First-principles data

When a neutral niobium-on-rhodium antisite (Nb_Rh) in RhNbP (space group Pnma) (24-atom host supercell) is calculated with PBEsol, the average DOS within approximately ±0.4 eV of the Fermi level is 0.566 states/eV per atom.

We ran PBEsol on an aluminum atom occupying a germanium lattice site (Al_Ge) (next to 2 Ge and 2 Sn) in Sn₅Ge₅Si₂ (space group Pm) (1 in every 10 substituted) and found that its average DOS within approximately ±0.4 eV of the Fermi level is 0.161 states/eV per atom.

When Al₅Co₂Ta (space group I4/mmm) is calculated with MS-B86bl, the average DOS within approximately ±0.4 eV of the Fermi level is 0.260 states/eV per atom.

We ran PBEsol on Ba2Pt6GaGe (space group R-3m) and found that its average DOS within approximately ±0.4 eV of the Fermi level is 0.385 states/eV per atom.